{"formula": "amorphous SiO2 with a surface OH density of 4.1 nm⁻²", "case": "C atom (in a molecule with no bond to the surface; bonded to 3 H and C; one of 6 alike) of intact adsorbed SiH2(NHtBu)2, surface coverage 0.69 nm⁻²", "xc": "PBEsol ΔSCF on r2SCAN+rVV10 geometries", "remark": "not checked against measurements; one small patch, and a learned potential made the glass; the surface is metastable, as it has a lower form", "core-level C 1s binding-energy shift (relative to C bonded to 3 H and C in gaseous SiH2(NHtBu)2) [eV]": -0.36}